1. La3Ni4Sb4 (Immm, No. 71): r2SCAN Re εr at 633 nm wavelength 2.2, ε″(633 nm) 13
2. Ni2PtZn (P4/mmm, No. 123): r2SCAN Re εr at 633 nm wavelength -8.8, ε″(633 nm) 21
3. MgHfRh2 (P4/mmm, No. 123): r2SCAN Re εr at 633 nm wavelength -1.2, ε″(633 nm) 20
4. Zr5In3Se (P63/mcm, No. 193): r2SCAN Re εr at 633 nm wavelength 2.0, ε″(633 nm) 18
5. Zr5Pb3Sb (P63/mcm, No. 193): r2SCAN Re εr at 633 nm wavelength 1.9, ε″(633 nm) 18
6. La2PdCu (Amm2, No. 38): r2SCAN Re εr at 633 nm wavelength -3.8, ε″(633 nm) 14
7. ScRh2Pt (P4/mmm, No. 123): r2SCAN Re εr at 633 nm wavelength -15, ε″(633 nm) 20
8. Ba2PtCuAl4 (Amm2, No. 38): r2SCAN Re εr at 633 nm wavelength -2.3, ε″(633 nm) 11
9. CaY4Sb5 (Immm): r2SCAN+rVV10 Re εr at 633 nm wavelength 4.1, ε″(633 nm) 8.2
10. Zr2Ga3Al3 (Pmmm): r2SCAN Re εr at 633 nm wavelength -2.4, ε″(633 nm) 14
11. ScTe4 (P4/mcc): r2SCAN+rVV10 Re εr at 633 nm wavelength 8.3, ε″(633 nm) 16
12. AgZnSn (I4/mmm, No. 139): r2SCAN Re εr at 633 nm wavelength -23, ε″(633 nm) 22